amblygonite (LiAl(PO4)F): theory against experiment

### Density
| source | value | notes |
|---|---|---|
| r2SCAN | 3.11 g/cm³ | calculated |
| measured | 3.02 g/cm³ | amblygonite |
| measured | 3 g/cm³ | amblygonite |